| formula | space group | case | method | remark | ¹³⁹La Fermi contact hyperfine coupling [MHz] | anisotropic ¹³⁹La hyperfine coupling constant b (A∥ = a + 2b) [MHz] |
|---|---|---|---|---|---|---|
| A-lanthanum(III) oxide | - | Y on the La site neighboring Ge on the La site (Y_La–Ge_La), charge 0, spin 1/2, about Cs symmetry, nucleus: La with 7 O at 2.38 to 2.78 Å, 3.93 Å from the atom with the most spin, mean of 2 alike | HSE06 | this charge is never the stable one; the isotropic part lacks core polarization | 8.42 | 1.12 |
| α-aluminium oxide | R-3c | La on the Al site neighboring Ge on the Al site (La_Al–Ge_Al), charge +2, spin 1/2, about C1 symmetry, nucleus: La with 11 O at 2.13 to 3.04 Å, part of the defect, 4.13 Å from the atom with the most spin | DD-PBE0 on HSE06 geometries | the isotropic part lacks core polarization | 55.6 | 40.1 |